Simulation summary

With r2SCAN meta-GGA, we obtain for Cu₃Te₂S₂ (C2/m) a bandwidth of hyperbolic dispersion of 0.00 eV and an average interband ε₂ between 800 and 2500 nm of 21.
With r²SCAN + SOC, we obtain for ordered Cs₀.₅K₀.₅PbAs (P3m1) a spin-splitting energy ΔE (VB) of 140 meV, a SOC-induced conduction-band spin splitting of 310 meV and a SOC-induced spin-splitting parameter α (conduction band) of 2.3 eV Å.
With r²SCAN+rVV10, we obtain for Y₄AsTeSe₂ (P2/m) a reflection dip wavelength λ_dip of 550 nm and a reflectivity at the dip of 15 %.
With r2SCAN meta-GGA, we obtain for Nb₂VPd (P4/mmm) a shear elastic modulus of 28.7 GPa, a tensile modulus of 81.9 GPa, a negative ratio of transverse to axial strain of 0.43, a mass per unit volume of 8.85 g/cm3, a hydrostatic bulk modulus of 189 GPa and a universal anisotropy of 0.32.
Calculations on ordered Rb₀.₅Li₀.₅PbCl₃ (R3) with r²SCAN+rVV10 yield an E_form of -1.69 eV/atom.
With r²SCAN shifted to the HSE06 gap, we obtain for Ba₂NF (P3̄m1) a theoretical absorption onset energy minus bandgap of 0.16 eV, an optical absorption edge at 10 μm⁻¹ (direct transitions only) of 3.14 eV, an absorption coefficient at 589 nm from direct transitions of 0.00 per μm and a limiting efficiency of a 0.5-micrometre-thick solar cell based on the direct absorption spectrum of 8.8 %.
Calculations on YCrWO₆ (P3̄1c) with r²SCAN+U yield a compression modulus of 166 GPa.
Calculations on TaNbCSe2 (P3m1) with r²SCAN+rVV10 yield a compression modulus of 72 GPa.
With r²SCAN + SOC, we obtain for Hg₂CdS₃ (Cc) a depth of the split-off band below the valence-band maximum of 0.062 eV, a spin-splitting energy ΔE (VB) of 0.00 meV, a VB spin-splitting coefficient α of 0.08 eV Å, a SOC-induced conduction-band spin splitting of 0.00 meV and a SOC-induced spin-splitting parameter α (conduction band) of 0.06 eV Å.
With r2SCAN meta-GGA, we obtain for RbCuAl(PO₄)₂ (P2₁/c) a compression modulus of 64 GPa.
Calculations on C12H14MgN4O10 (P-1) with r²SCAN+rVV10 shifted to the HSE06 gap yield a refractive index in the long-wavelength limit of 1.68, an electronic part of the relative permittivity (ε_el) of 2.83, a n at 589 nm of 1.71, an optical birefringence (λ → ∞) of 0.354, a birefringence Δn at 589 nm of 0.392 and a constringence of 30.
Calculations on Na2Ca2WO6 (C2/m) with r2SCAN meta-GGA yield a cohesive energy including spin-orbit coupling of 5.43 eV/atom.
Calculations on SbH₂Cl₆ (C2/c) with r²SCAN+rVV10 yield a band center ε_3p − E_VBM of occupied Cl states of -2.68 eV.
With r2SCAN meta-GGA, we obtain for Pd₂Au₅Zn₅ (C2/m) a CIELAB lightness of 83, an a* of 7, a colour coordinate b* of 11 and a CIELAB chroma C* of 13.
With r2SCAN meta-GGA, we obtain for Sc₂CrGa₃ (P6₃/mmc) a Bader partial charge averaged over Sc sites of 1.41 e, a Bader partial charge averaged over Cr sites of 0.05 e and a Bader partial charge averaged over Ga sites of -0.96 e.
Calculations on Li₂Cu₂TeO₆ (C2/m) with r²SCAN+U yield a total magnetic moment per atom of 0.00 μB per atom.